Calculated properties

Within r2SCAN, La6CuIn5 (Cmmm) is found to have a 5s orbital population per In atom (occupied states) of 1.2, a centroid of the occupied In 5s PDOS (EF = 0) of -5.32 eV, a 5p orbital population per In atom (occupied states) of 2.0 and a centroid of the occupied In 5p PDOS (EF = 0) of -1.39 eV.

Within r2SCAN, Mg3Ru3Ga2B (P-62m, No. 189) is found to have a 2p orbital population per B atom (occupied states) of 2.6 and a centroid of the occupied B 2p PDOS (EF = 0) of -3.59 eV.

Within r2SCAN, TiFe2Co3 (Cmmm, No. 65) is found to have a 3d orbital population per Ti atom (occupied states) of 3.0, a centroid of the occupied Ti 3d PDOS (EF = 0) of -2.52 eV, a 3d orbital population per Fe atom (occupied states) of 6.6, a centroid of the occupied Fe 3d PDOS (EF = 0) of -3.62 eV, a 3d orbital population per Co atom (occupied states) of 7.8 and a centroid of the occupied Co 3d PDOS (EF = 0) of -2.84 eV.

Within r2SCAN, Nb3Rh2Ir3 (Pmmm, No. 47) is found to have a 4d orbital population per Nb atom (occupied states) of 4.1, a centroid of the occupied Nb 4d PDOS (EF = 0) of -2.98 eV, a 4d orbital population per Rh atom (occupied states) of 8.2, a centroid of the occupied Rh 4d PDOS (EF = 0) of -3.08 eV, a 5d orbital population per Ir atom (occupied states) of 7.9 and a centroid of the occupied Ir 5d PDOS (EF = 0) of -3.43 eV.

Rb2InGaF6 (R-3, No. 148) was studied in r2SCAN, where its 4s orbital population per Ga atom (occupied states) equals 0.4, its mean energy of the filled gallium 4s states measured from the valence band edge equals -7.36 eV, its 4p orbital population per Ga atom (occupied states) equals 0.6, its mean energy of the filled gallium 4p states measured from the valence band edge equals -5.36 eV, its 2p orbital population per F atom (occupied states) equals 5.6 and its mean energy of the filled fluorine 2p states measured from the valence band edge equals -3.99 eV.

KEu2Si4O10F (P21/c, No. 14) was studied in r2SCAN, where its 3p orbital population per K atom (occupied states) equals 6.0, its mean energy of the filled potassium 3p states measured from the valence band edge equals -16.23 eV, its 5d orbital population per Eu atom (occupied states) equals 0.7, its mean energy of the filled europium 5d states measured from the valence band edge equals -7.05 eV, its 4f orbital population per Eu atom (occupied states) equals 7.0 and its mean energy of the filled europium 4f states measured from the valence band edge equals -0.15 eV.

Within r2SCAN, LaRu4B4 (P42/n, No. 86) is found to have a 2p orbital population per B atom (occupied states) of 2.4 and a centroid of the occupied B 2p PDOS (EF = 0) of -4.05 eV.

LaCu2Zn (R3m, No. 160) was studied in r2SCAN, where its 3d orbital population per Zn atom (occupied states) equals 9.9 and its centroid of the occupied Zn 3d PDOS (EF = 0) equals -7.49 eV.

Nd2O2(O2) (C2/m, No. 12) was studied in r2SCAN, where its 5d orbital population per Nd atom (occupied states) equals 1.2, its mean energy of the filled neodymium 5d states measured from the valence band edge equals -2.42 eV, its 2p orbital population per O atom (occupied states) equals 4.6 and its mean energy of the filled oxygen 2p states measured from the valence band edge equals -2.22 eV.

CsTlAsH (P3m1) was studied in r2SCAN+rVV10, where its 5p orbital population per Cs atom (occupied states) equals 5.9, its mean energy of the filled cesium 5p states measured from the valence band edge equals -9.03 eV, its 6s orbital population per Tl atom (occupied states) equals 1.7, its mean energy of the filled thallium 6s states measured from the valence band edge equals -5.18 eV, its 6p orbital population per Tl atom (occupied states) equals 1.6 and its 4s orbital population per As atom (occupied states) equals 1.6.

Within r2SCAN, ZrIn2Al (P4/mmm, No. 123) is found to have a 4d orbital population per Zr atom (occupied states) of 3.4, a centroid of the occupied Zr 4d PDOS (EF = 0) of -2.43 eV, a 5s orbital population per In atom (occupied states) of 1.0, a centroid of the occupied In 5s PDOS (EF = 0) of -6.50 eV, a 5p orbital population per In atom (occupied states) of 2.1 and a centroid of the occupied In 5p PDOS (EF = 0) of -4.04 eV.

ZrMn3Rh4 (Im-3m, No. 229) was studied in r2SCAN, where its 4d orbital population per Zr atom (occupied states) equals 3.0, its centroid of the occupied Zr 4d PDOS (EF = 0) equals -3.26 eV, its 3d orbital population per Mn atom (occupied states) equals 5.5, its centroid of the occupied Mn 3d PDOS (EF = 0) equals -2.63 eV, its 4d orbital population per Rh atom (occupied states) equals 8.4 and its centroid of the occupied Rh 4d PDOS (EF = 0) equals -2.55 eV.

Ca2PdSn3 (Cm, No. 8) was studied in r2SCAN, where its 4d orbital population per Pd atom (occupied states) equals 9.5, its centroid of the occupied Pd 4d PDOS (EF = 0) equals -3.28 eV, its 5s orbital population per Sn atom (occupied states) equals 1.6, its centroid of the occupied Sn 5s PDOS (EF = 0) equals -7.59 eV, its 5p orbital population per Sn atom (occupied states) equals 3.1 and its centroid of the occupied Sn 5p PDOS (EF = 0) equals -2.88 eV.

Within r2SCAN, YHgIn2 (P4/mmm, No. 123) is found to have a 5p orbital population per In atom (occupied states) of 2.2 and a centroid of the occupied In 5p PDOS (EF = 0) of -2.94 eV.

Nb6NiAs2 (P-62m, No. 189) was studied in r2SCAN, where its 4d orbital population per Nb atom (occupied states) equals 4.3, its centroid of the occupied Nb 4d PDOS (EF = 0) equals -2.56 eV, its 3d orbital population per Ni atom (occupied states) equals 8.7, its centroid of the occupied Ni 3d PDOS (EF = 0) equals -3.10 eV, its 4s orbital population per As atom (occupied states) equals 1.4 and its centroid of the occupied As 4s PDOS (EF = 0) equals -12.58 eV.

Within r2SCAN, LaAu2Si (Cmcm, No. 63) is found to have a 3p orbital population per Si atom (occupied states) of 3.1 and a centroid of the occupied Si 3p PDOS (EF = 0) of -3.32 eV.